{"formula": "LuNi", "case": "(010) film, about 8 Å thick, with Sc for the outermost Lu", "xc": "BEEF-vdW", "work function [eV]": 3.89}
{"formula": "RuIrCuAl", "sg": "P4mm", "case": "(110) surface, 10.1 Å film", "xc": "vdW-DF3-opt1", "work function [eV]": 5.07}
{"formula": "ScNi2P2", "sg": "I4/mmm", "case": "(100) surface, 3.7 Å film", "xc": "PBEsol", "work function [eV]": 4.29}
{"formula": "Rh2Ge(1 0 0) surface", "sg": "Pnma", "case": "8.1 Å film", "xc": "HSE06", "work function [eV]": 4.55}
{"formula": "Sr2Ni3", "case": "(100) film, about 8 Å thick", "xc": "r2SCAN", "remark": "doubtful: the cells may be in different spin or electronic states, so their differences needn't come from the stated change", "work function [eV]": 2.74}
{"formula": "ScAg8(1 1 0) surface", "sg": "I4/mmm", "case": "6.1 Å film", "xc": "r2SCAN+SOC", "work function [eV]": 4.25}
{"formula": "NiCu8(0 0 1) surface", "sg": "I4/mmm", "case": "7.1 Å film", "xc": "r2SCAN+rVV10", "work function [eV]": 4.71}
{"formula": "HgIrCl6", "sg": "C2", "case": "sheet, 2 layers", "xc": "rev-vdW-DF2", "work function [eV]": 7.02}
{"formula": "Ti2Si(1 0 0) surface", "sg": "I4/mcm", "case": "15.2 Å film", "xc": "r2SCAN", "work function [eV]": 2.91}
{"formula": "Nb2Ti3C5", "sg": "C2/m", "case": "(100) surface, 4.4 Å film", "xc": "PBEsol", "work function [eV]": 4.06}
{"formula": "Mo3GeSi5(0 1 0) surface", "sg": "Imm2", "case": "19.3 Å film", "xc": "MVS", "work function [eV]": 4.85}
{"formula": "Sc2ZnN(1 1 0) surface", "sg": "Cmcm", "case": "9.3 Å film", "xc": "PBEsol", "work function [eV]": 2.71}
{"formula": "ScTiIrNi(1 1 0) surface", "sg": "F-43m", "case": "4.4 Å film", "xc": "HISS+SOC", "work function [eV]": 3.61}
{"formula": "NbRhSb", "sg": "F-43m", "case": "(110) surface, 10.9 Å film", "xc": "HSE06", "work function [eV]": 4.57}
{"formula": "Sc5Pd4Al(1 1 0) surface", "sg": "P4/mmm", "case": "9.3 Å film", "xc": "N12", "work function [eV]": 3.34}
{"formula": "Pt5Ni4(0 0 1) surface", "sg": "C2/m", "case": "7.6 Å film", "xc": "r2SCAN+rVV10", "work function [eV]": 4.83}